{"compound": "CsLiBaP2O7", "space_group": "P21/c", "method": "r2SCAN", "average atomic basin volume of cesium from Bader analysis [Å3]": 37.7, "average atomic basin volume of lithium from Bader analysis [Å3]": 3.1, "average atomic basin volume of barium from Bader analysis [Å3]": 24.9, "average atomic basin volume of phosphorus from Bader analysis [Å3]": 2.9, "average atomic basin volume of oxygen from Bader analysis [Å3]": 18.0}
{"compound": "Sr4GeAs4", "space_group": "P42/nmc", "method": "r2SCAN+rVV10", "average atomic basin volume of strontium from Bader analysis [Å3]": 20.5, "average atomic basin volume of germanium from Bader analysis [Å3]": 17.1, "average atomic basin volume of arsenic from Bader analysis [Å3]": 40.5}
{"compound": "Sc4HfCo5", "space_group": "P4/mmm", "method": "r2SCAN", "average atomic basin volume of scandium from Bader analysis [Å3]": 10.8, "average atomic basin volume of hafnium from Bader analysis [Å3]": 13.8, "average atomic basin volume of cobalt from Bader analysis [Å3]": 19.7}
{"compound": "La2GeBi", "space_group": "Cmcm", "method": "r2SCAN+rVV10", "average atomic basin volume of lanthanum from Bader analysis [Å3]": 25.3, "average atomic basin volume of germanium from Bader analysis [Å3]": 32.8, "average atomic basin volume of bismuth from Bader analysis [Å3]": 44.0}
{"compound": "Li2Fe3(P2O7)2", "space_group": "P2_1/c", "method": "r2SCAN+U", "average atomic basin volume of lithium from Bader analysis [Å3]": 3.5, "average atomic basin volume of iron from Bader analysis [Å3]": 9.8, "average atomic basin volume of phosphorus from Bader analysis [Å3]": 2.8, "average atomic basin volume of oxygen from Bader analysis [Å3]": 15.0}
{"compound": "CaAuZn", "space_group": "Pnma", "method": "r2SCAN", "average atomic basin volume of calcium from Bader analysis [Å3]": 14.0, "average atomic basin volume of gold from Bader analysis [Å3]": 31.1, "average atomic basin volume of zinc from Bader analysis [Å3]": 18.2}
{"compound": "Li4Pd3Si", "space_group": "R32", "method": "r2SCAN", "average atomic basin volume of lithium from Bader analysis [Å3]": 3.7, "average atomic basin volume of palladium from Bader analysis [Å3]": 29.4, "average atomic basin volume of silicon from Bader analysis [Å3]": 12.9}
{"compound": "Nb5VRu6", "space_group": "Immm", "method": "r2SCAN", "average atomic basin volume of niobium from Bader analysis [Å3]": 13.3, "average atomic basin volume of vanadium from Bader analysis [Å3]": 9.2, "average atomic basin volume of ruthenium from Bader analysis [Å3]": 18.0}
{"compound": "TiPt2Au", "space_group": "Pmmn", "method": "r2SCAN", "average atomic basin volume of titanium from Bader analysis [Å3]": 9.1, "average atomic basin volume of platinum from Bader analysis [Å3]": 18.1, "average atomic basin volume of gold from Bader analysis [Å3]": 17.2}
{"compound": "Rh6In2N", "space_group": "Fm-3m", "method": "r2SCAN", "average atomic basin volume of rhodium from Bader analysis [Å3]": 15.4, "average atomic basin volume of indium from Bader analysis [Å3]": 14.1, "average atomic basin volume of nitrogen from Bader analysis [Å3]": 7.0}
{"compound": "Tc2P3", "space_group": "C2/m", "method": "r2SCAN", "average atomic basin volume of technetium from Bader analysis [Å3]": 13.7, "average atomic basin volume of phosphorus from Bader analysis [Å3]": 14.8}
{"compound": "Rb2LiNbSe4", "space_group": "Fddd", "method": "r2SCAN+rVV10", "average atomic basin volume of rubidium from Bader analysis [Å3]": 30.5, "average atomic basin volume of lithium from Bader analysis [Å3]": 3.5, "average atomic basin volume of niobium from Bader analysis [Å3]": 15.8, "average atomic basin volume of selenium from Bader analysis [Å3]": 42.9}
{"compound": "C6H20N6O8Pt", "space_group": "P-1", "method": "r2SCAN+rVV10", "average atomic basin volume of platinum from Bader analysis [Å3]": 20.1, "average atomic basin volume of carbon from Bader analysis [Å3]": 9.3, "average atomic basin volume of oxygen from Bader analysis [Å3]": 16.0, "average atomic basin volume of nitrogen from Bader analysis [Å3]": 10.2, "average atomic basin volume of hydrogen from Bader analysis [Å3]": 4.7}
{"compound": "Ti4AuZnN2", "space_group": "P-6m2", "method": "r2SCAN", "average atomic basin volume of titanium from Bader analysis [Å3]": 9.8, "average atomic basin volume of gold from Bader analysis [Å3]": 23.1, "average atomic basin volume of zinc from Bader analysis [Å3]": 20.6, "average atomic basin volume of nitrogen from Bader analysis [Å3]": 11.3}
{"compound": "Ba4Mg3", "space_group": "R-3m", "method": "r2SCAN", "average atomic basin volume of barium from Bader analysis [Å3]": 41.9, "average atomic basin volume of magnesium from Bader analysis [Å3]": 55.2}
{"compound": "Sc4C2TeSe", "space_group": "P-6m2", "method": "r2SCAN", "average atomic basin volume of scandium from Bader analysis [Å3]": 10.3, "average atomic basin volume of carbon from Bader analysis [Å3]": 19.3, "average atomic basin volume of tellurium from Bader analysis [Å3]": 31.6, "average atomic basin volume of selenium from Bader analysis [Å3]": 26.7}
{"compound": "Zn5Al4", "space_group": "I4/mmm", "method": "r2SCAN", "average atomic basin volume of zinc from Bader analysis [Å3]": 16.1, "average atomic basin volume of aluminum from Bader analysis [Å3]": 14.2}
{"compound": "Sc6Fe2Zn", "space_group": "Immm", "method": "r2SCAN", "average atomic basin volume of scandium from Bader analysis [Å3]": 15.2, "average atomic basin volume of iron from Bader analysis [Å3]": 27.8, "average atomic basin volume of zinc from Bader analysis [Å3]": 34.1}
{"compound": "Sc2Rh4ZnIn", "space_group": "P4/mmm", "method": "r2SCAN", "average atomic basin volume of scandium from Bader analysis [Å3]": 9.6, "average atomic basin volume of rhodium from Bader analysis [Å3]": 19.4, "average atomic basin volume of zinc from Bader analysis [Å3]": 12.4, "average atomic basin volume of indium from Bader analysis [Å3]": 15.6}
{"compound": "Pt5Cu4Al", "space_group": "P4/mmm", "method": "r2SCAN", "average atomic basin volume of platinum from Bader analysis [Å3]": 18.2, "average atomic basin volume of copper from Bader analysis [Å3]": 9.9, "average atomic basin volume of aluminum from Bader analysis [Å3]": 4.5}
{"compound": "Ag2GaAlO4", "space_group": "I-4", "method": "r2SCAN", "average atomic basin volume of silver from Bader analysis [Å3]": 18.7, "average atomic basin volume of gallium from Bader analysis [Å3]": 8.3, "average atomic basin volume of aluminum from Bader analysis [Å3]": 3.5, "average atomic basin volume of oxygen from Bader analysis [Å3]": 13.8}
{"compound": "Rh6Zn5Ga", "space_group": "Cmmm", "method": "r2SCAN", "average atomic basin volume of rhodium from Bader analysis [Å3]": 16.2, "average atomic basin volume of zinc from Bader analysis [Å3]": 10.4, "average atomic basin volume of gallium from Bader analysis [Å3]": 10.7}
{"compound": "YPd4Sn6", "space_group": "I-42m", "method": "r2SCAN", "average atomic basin volume of yttrium from Bader analysis [Å3]": 17.2, "average atomic basin volume of palladium from Bader analysis [Å3]": 20.9, "average atomic basin volume of tin from Bader analysis [Å3]": 24.6}
{"compound": "CsSmCdSe3", "space_group": "Cmcm", "method": "r2SCAN+rVV10", "average atomic basin volume of cesium from Bader analysis [Å3]": 38.2, "average atomic basin volume of samarium from Bader analysis [Å3]": 18.6, "average atomic basin volume of cadmium from Bader analysis [Å3]": 20.2, "average atomic basin volume of selenium from Bader analysis [Å3]": 38.0}
{"compound": "La3Ni4Si4", "space_group": "Immm", "method": "r2SCAN", "average atomic basin volume of lanthanum from Bader analysis [Å3]": 21.0, "average atomic basin volume of nickel from Bader analysis [Å3]": 16.1, "average atomic basin volume of silicon from Bader analysis [Å3]": 18.9}
{"compound": "Ti3Ir3Al2", "space_group": "R3m", "method": "r2SCAN", "average atomic basin volume of titanium from Bader analysis [Å3]": 10.0, "average atomic basin volume of iridium from Bader analysis [Å3]": 24.8, "average atomic basin volume of aluminum from Bader analysis [Å3]": 6.2}
{"compound": "Pt7Ga", "space_group": "Fm-3m", "method": "r2SCAN", "average atomic basin volume of platinum from Bader analysis [Å3]": 15.8, "average atomic basin volume of gallium from Bader analysis [Å3]": 10.5}
{"compound": "In7Bi", "space_group": "Fm-3m", "method": "r2SCAN", "average atomic basin volume of indium from Bader analysis [Å3]": 26.7, "average atomic basin volume of bismuth from Bader analysis [Å3]": 31.8}
{"compound": "RbK3H4", "space_group": "I4/mmm", "method": "r2SCAN", "average atomic basin volume of rubidium from Bader analysis [Å3]": 31.0, "average atomic basin volume of potassium from Bader analysis [Å3]": 24.6, "average atomic basin volume of hydrogen from Bader analysis [Å3]": 21.4}
{"compound": "C9H13N3O4", "space_group": "P-1", "method": "r2SCAN+rVV10", "average atomic basin volume of carbon from Bader analysis [Å3]": 7.7, "average atomic basin volume of hydrogen from Bader analysis [Å3]": 4.8, "average atomic basin volume of oxygen from Bader analysis [Å3]": 16.8, "average atomic basin volume of nitrogen from Bader analysis [Å3]": 14.8}
{"compound": "Ag2ZnAlF7", "space_group": "Imma", "method": "r2SCAN", "average atomic basin volume of silver from Bader analysis [Å3]": 19.2, "average atomic basin volume of zinc from Bader analysis [Å3]": 8.3, "average atomic basin volume of aluminum from Bader analysis [Å3]": 3.0, "average atomic basin volume of fluorine from Bader analysis [Å3]": 12.7}
{"compound": "K3TlPd3O8", "space_group": "C2/m", "method": "r2SCAN", "average atomic basin volume of potassium from Bader analysis [Å3]": 18.7, "average atomic basin volume of thallium from Bader analysis [Å3]": 17.2, "average atomic basin volume of palladium from Bader analysis [Å3]": 13.3, "average atomic basin volume of oxygen from Bader analysis [Å3]": 13.3}